LDA on r²SCAN+rVV10 geometries gives a freestanding (10$\bar{1}$0)-oriented film of wurtzite ZnO (P63mc, 6 cation layers thick) (p(2×1), clean surfaces, 1 Be on Zn sites per 34 Å², dopants one cation layer below the surface) (remark: not checked against measurements) a solution energy (taking up wurtzite BeO and giving off wurtzite ZnO) of 0.540 eV per Be and a vacuum-level step change ΔΔE_vac (doped minus undoped, dopant side minus opposite side) of 0.06 eV.
r²SCAN on r²SCAN+rVV10 geometries predicts that a free-standing (101) film of 6 cation layers cut from tetragonal (P42/nmc) ZrO2 (indexed on a 3.6 × 3.6 × 5.2 Å cell, bare, doped with 1 Be for Zr and 1 O vacancy per 45 Å² cell, dopants in the middle layers) (remark: not checked against measurements; the doped film is only metastable) has a dopant solution energy per Be atom, wurtzite BeO consumed and monoclinic ZrO$_{2}$ released of 2.511 eV per Be and an absolute change on doping in the vacuum-level difference between the two faces of 0.29 eV.
PBEsol on r²SCAN+rVV10 geometries gives a free-standing (100) film of 6 cation layers cut from polar orthorhombic (Pca21) Hf0.5Zr0.5O2 (polar axis c, Hf and Zr in alternate planes, 1×2 cell, bare, doped with 1 Be for Hf and 1 O vacancy per 51 Å² cell, dopants in the outermost cation layer at the face with the lower vacuum level before doping) (remark: not checked against measurements) a dopant solution energy per Be atom, wurtzite BeO consumed and monoclinic HfO$_{2}$ released of 0.143 eV per Be and a change with doping in E$_{vac}$(high) − E$_{vac}$(low), with high and low denoting the faces as ranked before doping of 0.03 eV.